Within r²SCAN, HoMo6Se8 [R-3, no. 148] is found to have a shear modulus μ of 39.2 GPa, a modulus of elasticity in tension of 101 GPa, a Poisson ratio of 0.29, a calculated density of 7.42 g/cc, a bulk modulus (K) of 77.3 GPa and an A^U of 1.2.

YNi2Pt3 [P6/mmm, no. 191] was studied in r²SCAN, where its shear modulus μ equals 83.5 GPa, its modulus of elasticity in tension equals 219 GPa, its Poisson ratio equals 0.31, its calculated density equals 13.5 g/cc, its bulk modulus (K) equals 196 GPa and its A^U equals 0.05.

Within r²SCAN, Ti3MoGa2C2 [P3m1, no. 156] is found to have a shear modulus μ of 124 GPa, a modulus of elasticity in tension of 298 GPa, a Poisson ratio of 0.20, a calculated density of 6.24 g/cc, a bulk modulus (K) of 166 GPa and an A^U of 0.02.

Mn2ZnGa2 [C2/m] was studied in r²SCAN, where its shear modulus μ equals 35.4 GPa, its modulus of elasticity in tension equals 91.1 GPa, its Poisson ratio equals 0.29, its calculated density equals 6.70 g/cc, its bulk modulus (K) equals 68.6 GPa and its A^U equals 2.6.

Within r²SCAN, HfTa4Nb5 [P4/mmm, no. 123] is found to have a shear modulus μ of 45.3 GPa, a modulus of elasticity in tension of 125 GPa, a Poisson ratio of 0.38, a calculated density of 12.3 g/cc, a bulk modulus (K) of 173 GPa and an A^U of 0.14.

Ba2W2N5 [C2/m, no. 12] was studied in r²SCAN, where its shear modulus μ equals 51.8 GPa, its modulus of elasticity in tension equals 133 GPa, its Poisson ratio equals 0.29, its calculated density equals 7.80 g/cc, its bulk modulus (K) equals 97.2 GPa and its A^U equals 0.95.

Ti2GeN [P63/mmc, no. 194] was studied in r²SCAN, where its shear modulus μ equals 93.3 GPa, its modulus of elasticity in tension equals 239 GPa, its Poisson ratio equals 0.28, its calculated density equals 5.94 g/cc, its bulk modulus (K) equals 178 GPa and its A^U equals 0.46.

Pt5P2 [C2/c, no. 15] was studied in r²SCAN, where its shear modulus μ equals 64.9 GPa, its modulus of elasticity in tension equals 177 GPa, its Poisson ratio equals 0.36, its calculated density equals 15.9 g/cc, its bulk modulus (K) equals 214 GPa and its A^U equals 0.20.